DFT results

We ran r²SCAN+rVV10 on a Si atom (bonded to 2 H and 2 I) of intact adsorbed SiH2I2 on clean Co(0001) surface (at a coverage of 1.19/nm²) (remark: at best metastable, as a reacted form is lower) and found that its internuclear distance of the silicon-hydrogen bond is 1.48 Å, its internuclear distance of the silicon-iodine bond is 2.53 Å and its vertical distance above the highest heavy atom of the adsorbate-free surface is 3.6 Å.
We ran r2SCAN on a C–C defect pair (CS–CS) in 2H-WS2 (2H polytype, at the measured lattice, charge -2, D3h symmetry, local vibrational mode: the 5th highest of 5, mostly of atoms other than the defect's C and C, in a phonon gap) (remark: its lab check passed, but had no case like this) and found that its harmonic vibrational frequency shift on substituting ¹³C for both ¹²C atoms of the defect is -0.3 1/cm.
We ran r²SCAN+rVV10 with HSE06 band edges + a hydrogenic model with r²SCAN's band mass on interstitial Ag in In4AsP3 (space group P-43m) (an ordered alloy) (remark: a lower state may be missing; less sure for a partly filled d or f shell) and found that its (+/0) charge transition level above the VBM is 1.14 eV and its (+/0) charge transition level below the CBM is 0.01 eV.
When HfO2 (polar orthorhombic, No. 29) doped with Sr and W on 3.12% and 3.12% of the cation sites respectively (zero stress, single Hf30SrWO64 SQS, single domain, axis 1 ∥ long axis, axis 3 ∥ P (fluorite reference)) is calculated with LDA (remark: not checked against measurements), the piezoelectric modulus e33 is -1.53 C/m2, the piezoelectric modulus e31 is -1.55 C/m2, the piezoelectric modulus e32 is -1.38 C/m2, the piezoelectric modulus e15 is -0.17 C/m2 and the piezoelectric modulus e24 is 0.73 C/m2.
We ran HSE06 on a S–S defect pair (SO–SO) in α-quartz SiO2 (space group P3221) (global-minimum configuration found for each charge state) (remark: not checked against measurements) and found that its change in defect formation energy at -1.5% volumetric strain under hydrostatic deformation, charge state 0 is 118 meV, its change in defect formation energy at +1.5% volumetric strain under hydrostatic deformation, charge state 0 is -112 meV, its change in defect formation energy at -2% biaxial strain in the (001) plane for charge state 0 is 301 meV, its change in defect formation energy at +2% biaxial strain in the (001) plane for charge state 0 is -278 meV, its ΔE_form (-1% strain, uniaxial stress ∥ [100], q = 0, most stable orientation) is 41 meV and its ΔE_form (+1% strain, uniaxial stress ∥ [100], q = 0, most stable orientation) is -88 meV.
We ran r2SCAN on an O atom (bonded to 2 Ga and 1 Zn; 3.12 Å from the defect) at an O vacancy (charge +2; the missing O was bonded to 1 Ga and 2 Zn; nearest metals Ga at 2.2 Å, Zn at 2.4 Å, Zn at 2.6 Å, Ga at 3.2 Å and Ga at 3.5 Å) in non-crystalline In–Ga–Zn oxide with [In]:[Ga]:[Zn] = 1:4:1 (remark: such values missed their lab check; a learned potential made the glass; includes a lasting rearrangement of the glass) and found that its nuclear quadrupole coupling constant C_Q of ¹⁷O is 6.61 MHz and its electric field gradient asymmetry parameter is 0.29.
When an extra N atom in amorphous W64B20N16 (mean over cells, without zero-point energy) is calculated with RPBE on rescaled r²SCAN geometries (remark: not checked against measurements; a cell of the glass isn't fully settled; the settled glass's own saddles weren't calculated, which makes the barrier unsure; exchange with the host's own atoms wasn't searched, and may be easier; for H in metallic glasses such barriers are mostly above the measured ones; a learned potential made the glass), the E_a for permeation from N2(g) per atom is 1.61 eV.
We ran r2SCAN on off-center O_Pd in trigonal Pd2Al3 (space group P-3m1) (remark: not checked against measurements; a lower pair with a displaced host atom isn't counted) and found that its E_f − E_f,min for O sites, Pd-rich limit bounded by zero native defect formation energy is 0.43 eV.